First-principles data

Compound & Case & Functional & Remark & Activation barrier (from the adsorbed state) [eV] & Transition-state energy (relative to the separated reactants) [eV] & Overall barrier (largest rise from any state to a later one, desorption included) [eV] \\
\hline
SiO$_2$(101) (α-cristobalite, 4.9 F/nm²) & etch step (*O)2SiF2 + HF(g) + NH3(g) → (*O)SiF3 + *OH + NH3(g) (HF breaking the Si-O back bond, with NH3 as the proton's relay; once the site has reacted with 1 HF), 1.63 nm² cell & RPBE//r2SCAN+rVV10 & r2SCAN+rVV10 missed its lab check on barriers; a barrierless path may exist; a higher saddle may lie on the way; the saddle covers only a later part of the step & 0.31 & -0.21 & 0.54 \\